[WC] BeZn2SeTe2 in P3m1: computed lowest direct bandgap = 0.814 eV
[mBJ] MgNiO2 in Pmmm, uniaxially strained by -4.5% along [001], zero transverse strain: max. atomic spin moment m_s = 1.705 μB
[DFT-PBEsol] BaZn2Ni in R-3m: elastic constant C13 = 23.30 GPa, elastic constant C33 = 87.15 GPa, elastic constant C44 = 8.14 GPa, ħω_p (directional average) = 4.620 eV, free-carrier plasma energy in the ab plane = 5.305 eV, ω_p ∥ c = 2.784 eV
[DFT-PBEsol] antiperovskite Ca3SnO, biaxially strained by +1.5% in the (110) plane: lowest ω_opt(Γ) (< 0 if imaginary) = 102.5 cm-1
[SOGGA11] Ti2NbIn in P4/mmm (remark: without LO-TO splitting): highest phonon wavenumber at q = 0 (without LO–TO splitting) = 241 cm-1
[r2SCAN+rVV10] Cu2CrS4 in I-42m: lowest ω_opt(Γ) (< 0 if imaginary) = 98.70 cm-1
[PET-OMat-S (machine-learned potential)] TiNH in F-43m, under +4.5% shear between [001] and [110]: energy difference ΔE with respect to the unstrained lattice = 5.351 meV/atom, stress in shear = 4.382 GPa
[DFT-PBEsol] ZrPtPdZn in Imm2: lowest ω_opt(Γ) (< 0 if imaginary) = 88.99 cm-1
[hybrid DFT (HSE06)] ScRhPt2 in P4/mmm, +2% uniaxial strain along [100]: N(E) within ~0.2 eV of E_F = 0.611 states/eV per atom, Fermi-surface average of v_F = 5.527 10⁵ m/s, energy difference ΔE with respect to the unstrained lattice = 4.267 meV/atom, uniaxial stress (+ tensile, − compressive) = 4.506 GPa
[hybrid DFT (HSE06)] RbScS2 in P-3m1: computed lowest direct bandgap = 3.215 eV
[DFT (r2SCAN)] Sc4SnO8 in C2/m (remark: without LO-TO splitting): highest phonon wavenumber at q = 0 (without LO–TO splitting) = 693 cm-1
[DFT (r2SCAN)] Mg2ZnCdS4 in I-4: effective mass of electrons = 0.24 m_0
[optB88-vdW] palladium silicide in Immm: ρλ perpendicular to the c-axis = 7.867 10⁻¹⁶ Ω m², c-axis resistivity–mean free path product = 13.19 10⁻¹⁶ Ω m²
[DFT-PBEsol] Hf2SnTiO8 in Cmm2: cell volume per atom = 11.9 Å^3/atom
[PET-MAD-S 1.6 (machine-learned potential)] Na2PbGeTe4 in I-42m: θ_D from the mean sound velocity = 95.62 K
[BEEF-vdW] TeAsBr in P3m1 (remark: without LO-TO splitting): highest phonon wavenumber at q = 0 (without LO–TO splitting) = 221 cm-1